LAK on r2SCAN geometries predicts that an In atom (bonded to 6 O; to 5 O without the defect; 3.41 Å from the defect) at an O vacancy (charge 0; the missing O was bonded to 1 In, 1 Ga and 1 Zn; nearest metals Ga at 1.5 Å, Zn at 1.6 Å, In at 2.1 Å, In at 3.2 Å and In at 3.4 Å) in amorphous 4:2:3 indium-gallium-zinc oxide (remark: such values missed their lab check, which had only other elements; a learned potential made the glass) has a ¹¹⁵In C_Q of 234 MHz.

rev-vdW-DF2 gives the cyclopentadienyl complex [AlCp(CH₃CH(CH₂)CH₃)2] on the (Al,Rh)-terminated RhAl(110) facet (remark: some starts fell apart, so it may be short-lived) a ΔE_ZPE upon adsorption of -0.09 eV, a Bader net charge Q_ads of -0.35 e, a work-function difference between the surface with and without the adsorbate, one adsorbate per 1.77 nm² of -0.52 eV and a highest unscaled harmonic adsorbate frequency ω_max of 3100 cm⁻¹.

a mean-field microkinetic model on rev-vdW-DF2 (worse than guessing on published processes) predicts that thermal ALD of CoSi films on a (100)-oriented, Co/Si-terminated CoSi substrate by successive exposures to Co(1,4-diisopropyl-1,4-diazabutadiene)2 and SiH₂Cl₂ (doses: 10 Pa for 2 s then 100 Pa for 10 s, with 5 s purges, iPr-dad: 1,4-diisopropyl-1,4-diazabutadiene) (remark: this model missed its lab check; growth from the precursor alone may be false; the model has no sink for the precursor's carbon, so any that stays limits growth; some by-products' volatility is assumed; no growth of CoSi, with solid Si3N4 favoured; that may be false, as this functional puts deposition too far uphill; not yet steady) has a net number of Co atoms deposited per unit area per cycle at 100 °C of 0.011 atoms/nm² and a net number of Si atoms deposited per unit area per cycle at 100 °C of 0.021 atoms/nm².

PBEsol on HSE06 geometries gives a Ga dangling bond (backed by three As) (charge +1; 1.3 Å into the In0.5Ga0.5As from the interface; nearest its centre are Ga at 0.0 Å, As at 2.4 Å and As at 2.5 Å) in a stack of Al₂O₃ layer on the (110) surface of In₀.₅Ga₀.₅As (remark: atoms' shifts narrowly missed their lab check; one small model of the interface; the alloy is an ordered stand-in) an initial-state O 1s XPS shift produced by the defect at a single atomic site 4.6 Å from its center of 0.19 eV.

TASK predicts that near-interface V_O, monoclinic HfO₂(001) on amorphous SiO₂ (at a depth of 6.2 Å in amorphous SiO₂ from interface 2, 2-fold coordinated by Si) (remark: one site in one model; includes a wider rearrangement of the stack; not converged with the cell's size; the same calculation in HSE06 missed its lab check) has an effective U for charge state +1 of -0.65 eV.

DD-PBE0 predicts that substitutional N at the O site in amorphous In₂O₃ (in place of an O atom that had three In nearest neighbors at 2.09, 2.10 and 2.17 Å) (remark: a learned potential made the glass; not checked against measurements, and a related check on crystals missed; a single hole may be bound too weakly; one site in one model) has a (0/1+) level's depth below the conduction band minimum of 1.31 eV, a (1−/0) level's depth below the conduction band minimum of -0.07 eV, a (0/1+) level relative to the valence band maximum of 1.22 eV and a (1−/0) level relative to the valence band maximum of 2.60 eV.

r2SCAN-D4//PBE0-D3(BJ) gives the gas-phase reaction B(SiH3)Cl2 → B(SiH3)Cl + Cl (remark: not checked against measurements) a bond strength as the dissociation enthalpy at T = 298 K of 481.5 kJ/mol.

DFT-r2SCAN gives the Σ11 (77-1)/(-5-57)[1-10] asymmetric tilt grain boundary in diamond-cubic C (remark: a lower structure may exist) a closest C-C contact distance of 1.44 Å.

r2SCAN+rVV10 predicts that the reaction Si-N + NH3 → Si-NH2 + H-N of one molecule with one Si-N bond in hydrogenated amorphous silicon carbonitride (a-SiCN:H, 21 at.% H, Si₄₆N₃₂C₂₆H₂₈ cell) (at one 1.81 Å bond picked as typical, with the attacked Si bonded to 3 N and 1 C, and the leaving N to 3 Si at angles of 113° and 121° to the bond, with the molecule beside it, before it reacts) (remark: the glass is a bond-switching model) has a d(Si–N) between the attacked and leaving atoms of 1.81 Å, a separation between the Si under attack and the incoming molecule's N of 4.99 Å, a distance between the N of the molecule and the transferred H of 1.01 Å and an internuclear distance r from the migrating H to the leaving-group N of 4.38 Å.

ωB97X-D3(BJ) gives gaseous AlHI2⁻ (doublet, anion of: hydridodiiodoaluminium) an Al Hirshfeld charge of -0.02 e, a H Hirshfeld charge of -0.21 e, a q_Hirshfeld per I atom of -0.38 e, a Hirshfeld N_α − N_β for the Al atom of 0.73, a Hirshfeld N_α − N_β for the H atom of 0.07 and an integrated spin density on each I atom (Hirshfeld partitioning) of 0.10.

r2SCAN+rVV10 gives the reaction Ni(CO)4 → Ni(CO)3* + CO* (dissociative adsorption) on bare Ir(111) (1.02 nm² cell) a transition-state Bader charge of the reacting Ni atom of 0.51 e and a transition-state Bader charge of the reacting C atom of 0.99 e.

B3LYP-D4/C-PCM gives the first reaction intermediate formed when the OH⁻ ion cleaves the Si-Ge bond of SiHF₂-GeH₃ (a model cluster for SiGe) in aqueous solution (3 further explicit waters, etchant at 1 mol/L, associative path; at this point: adduct) a silicon–germanium separation along the bond to the leaving group of 2.403 Å, a new-bond length d(Si–O) of 1.699 Å and an angle θ between the newly formed bond and the bond to the leaving group (LG) of 119 degrees.